Formula	Symmetry	Case	Method	Remark	Magnetic moment [μ_B/atom]
CuTa2O6	P-1	(100) face, t_film = 3.6 Å	LDA+U	not the ground state	0.11